Simulation summary

Q: What does r2SCAN meta-GGA give for TaCrP4 in Cm?
A: The shear modulus is 105 GPa, the Young's modulus is 250 GPa, the Poisson ratio is 0.19, the density is 6.73 g/cm³, the hydrostatic bulk modulus is 131 GPa and the universal anisotropy index is 0.31.

Task: estimate the r2SCAN meta-GGA result for Ta4GaC3 in P63/mmc.
Answer: shear modulus 158 GPa, Young's modulus 393 GPa, Poisson ratio 0.24, density 13.6 g/cm³, hydrostatic bulk modulus 253 GPa and universal anisotropy index 0.11

Q: What does r2SCAN meta-GGA give for Ni3Cu in P4/mmm?
A: The shear modulus is 91.4 GPa, the Young's modulus is 239 GPa, the Poisson ratio is 0.31, the density is 9.28 g/cm³, the hydrostatic bulk modulus is 205 GPa and the universal anisotropy index is 1.0.

Task: estimate the r2SCAN meta-GGA result for PdGaO2 in P63/mmc.
Answer: shear modulus 79.8 GPa, Young's modulus 210 GPa, Poisson ratio 0.32, density 7.66 g/cm³, hydrostatic bulk modulus 183 GPa and universal anisotropy index 1.8

Task: estimate the r2SCAN+rVV10 result for gallium bismide in P21/m.
Answer: shear modulus 7.1 GPa, Young's modulus 20.3 GPa, Poisson ratio 0.43, density 8.89 g/cm³, hydrostatic bulk modulus 50.1 GPa and universal anisotropy index 25

Task: estimate the r2SCAN meta-GGA result for FeNi2PdN in P4/mmm.
Answer: shear modulus 81.3 GPa, Young's modulus 216 GPa, Poisson ratio 0.33, density 8.89 g/cm³, hydrostatic bulk modulus 214 GPa and universal anisotropy index 0.35

Q: What does r2SCAN meta-GGA give for anti-Ruddlesden-Popper Ca4P2O?
A: The shear modulus is 48.6 GPa, the Young's modulus is 117 GPa, the Poisson ratio is 0.21, the density is 2.61 g/cm³, the hydrostatic bulk modulus is 66.8 GPa and the universal anisotropy index is 0.11.

Task: estimate the r2SCAN meta-GGA result for YPd2Pt in P4/mmm.
Answer: shear modulus 62.8 GPa, Young's modulus 166 GPa, Poisson ratio 0.32, density 12 g/cm³, hydrostatic bulk modulus 152 GPa and universal anisotropy index 0.50